First-principles data

According to r2SCAN+rVV10, Zr(SeO3)2 (R-3) has a bulk elastic modulus of 18 GPa.
At the r2SCAN+rVV10 level, Mo8BS16Br3 (R32) shows a V/N of 20.1 A^3/atom.
According to r2SCAN+U, La8Cu7O19 (P-1) has a V/N of 13.1 A^3/atom.
According to r²SCAN, VFe4CoSi2 (R3m) has a crystal density of 7.36 g cm⁻³, a signed distance to the hull of all other phases (positive above) of 21 meV atom⁻¹, an E_coh per atom of 5.00 eV per atom and a Fermi-level density of states of 0.68 per eV per atom.